First-principles data

| compound | system | method | remark | shortest adsorbate–surface S–Ni distance [Å] | largest change in sulfur-carbon bond length on adsorption [Å] |
|---|---|---|---|---|---|
| BuSH adsorbed on bare NiSi(010), in the setting Pnma, whose b is the shortest axis | coverage 0.89 × 10¹⁴ cm⁻², molecular state | r²SCAN+rVV10 | the thin slab distorts; the surface is metastable, as it has a lower form; at best metastable, as a reacted form is lower in r2SCAN+rVV10 | 2.25 | 0.011 |